Simulation summary

Rb₅P₃O₁₀ in #15
functional: r2SCAN
average Bader volume per Rb atom: 26.6 Å³
average Bader volume per P atom: 3.0 Å³
average Bader volume per O atom: 18.1 Å³

Cu2FeBr6 in C2/c
functional: r²SCAN+U+rVV10
average Bader volume per Cu atom: 14.2 Å³
average Bader volume per Fe atom: 12.6 Å³
average Bader volume per Br atom: 34.7 Å³

PdLa₂Ca in #63
functional: r2SCAN
average Bader volume per Ca atom: 18.5 Å³
average Bader volume per La atom: 37.7 Å³
average Bader volume per Pd atom: 36.2 Å³

Hg6TiAs4Cl7 in Pa-3
functional: r²SCAN+rVV10
average Bader volume per Hg atom: 25.7 Å³
average Bader volume per Ti atom: 9.5 Å³
average Bader volume per As atom: 21.4 Å³
average Bader volume per Cl atom: 27.7 Å³

Ti₈CN₇ in #225
functional: r2SCAN
average Bader volume per Ti atom: 7.7 Å³
average Bader volume per C atom: 12.0 Å³
average Bader volume per N atom: 11.3 Å³

Ga₅Ag₂Mg in #55
functional: r2SCAN
average Bader volume per Mg atom: 6.2 Å³
average Bader volume per Ag atom: 21.0 Å³
average Bader volume per Ga atom: 18.8 Å³

AgIn5Se8 in P-42m
functional: r²SCAN+rVV10
average Bader volume per Ag atom: 23.6 Å³
average Bader volume per In atom: 21.1 Å³
average Bader volume per Se atom: 33.3 Å³

TiCuSn in I4/mmm
functional: r2SCAN
average Bader volume per Ti atom: 12.1 Å³
average Bader volume per Cu atom: 14.5 Å³
average Bader volume per Sn atom: 25.2 Å³

RhRb₃F₇ in #8
functional: r2SCAN
average Bader volume per Rb atom: 26.9 Å³
average Bader volume per Rh atom: 10.5 Å³
average Bader volume per F atom: 16.4 Å³

C13H13AgN6O4 in P-1
functional: r²SCAN+rVV10
average Bader volume per Ag atom: 19.6 Å³
average Bader volume per C atom: 9.2 Å³
average Bader volume per O atom: 15.4 Å³
average Bader volume per N atom: 11.2 Å³
average Bader volume per H atom: 6.0 Å³

AlBiAsO₆ in #163
functional: r2SCAN
average Bader volume per Bi atom: 15.4 Å³
average Bader volume per Al atom: 3.1 Å³
average Bader volume per As atom: 5.8 Å³
average Bader volume per O atom: 12.5 Å³

NaPbMnBr5 in C2/c
functional: r²SCAN+U+rVV10
average Bader volume per Na atom: 11.4 Å³
average Bader volume per Pb atom: 25.5 Å³
average Bader volume per Mn atom: 15.3 Å³
average Bader volume per Br atom: 42.9 Å³

RbRuS₂O₈ in #12
functional: r2SCAN
average Bader volume per Rb atom: 26.3 Å³
average Bader volume per Ru atom: 11.9 Å³
average Bader volume per S atom: 3.6 Å³
average Bader volume per O atom: 15.0 Å³

Ga₃ZrSc₂ in #65
functional: r2SCAN
average Bader volume per Sc atom: 12.3 Å³
average Bader volume per Zr atom: 17.2 Å³
average Bader volume per Ga atom: 23.5 Å³

AgAuSn2 in R3m
functional: r2SCAN
average Bader volume per Ag atom: 22.9 Å³
average Bader volume per Au atom: 24.9 Å³
average Bader volume per Sn atom: 23.3 Å³

TiHf₂C₃ in #62
functional: r2SCAN
average Bader volume per Hf atom: 10.8 Å³
average Bader volume per Ti atom: 8.4 Å³
average Bader volume per C atom: 13.5 Å³